Calculated properties

| formula | space group | case | theory | remark | valence band maximum below the vacuum level [eV] |
|---|---|---|---|---|---|
| β-sodium borohydride | #137 | (001) surface plane, 8.7 Å thick layer | DFT-PBEsol | - | 6.73 |
| SnGeSiN4 | - | (100) slab, ca. 14 Å thick, in the ordered crystal's own setting, outermost Sn sites occupied by Pb | DFT-r2SCAN | - | 5.40 |
| HfSSe | - | 2D sheet, at an in-plane biaxial strain of +2.4% | DFT-PBEsol | doubtful | 6.00 |
| 4H-germanium | #194 | (10-10) surface plane, film thickness: 13.9 Å, termination: H | DFT-HSE06 | - | 4.58 |
| ordered Si0.5Ge0.25Sn0.25 | #160 | (11-20) surface plane, film thickness: 8.2 Å, termination: H | rSCAN | - | 4.77 |
| ordered CsBr0.5I0.5 | #123 | (110) surface plane, 15.5 Å thick layer | HSE06@PBE | - | 5.80 |
| alpha-gallium(III) oxide | - | (0001) surface plane, 4.5 Å thick layer | DFT-PBE | - | 6.17 |
| In2AlAs2Sb | #44 | (100) surface plane, 4.4 Å thick layer | SCAN | - | 5.29 |
| Mg2CdZnO4 | #166 | (11-20) surface plane, 7.7 Å thick layer | DFT-PBE | - | 4.61 |
| boron trioxide | #167 | 2D sheet, 3 layers thick | DFT (LDA) | - | 7.44 |
| LiBeAs | #129 | (100) surface plane, 11.3 Å thick layer | DFT (LDA) | - | 4.41 |
| GeSSe | #156 | 2D sheet, 3 layers thick | r2SCAN+D3(BJ) | doubtful | 6.33 |